In the lab, CrBr3 (R-3) shows a = 6.26, c = 18.2 Å (hexagonal cell).
Q: What does r2SCAN give for rhombohedral CrBr<sub>3</sub>?
A: The a-axis lattice constant is 6.387 angstrom and the c-axis lattice parameter is 19.162 angstrom.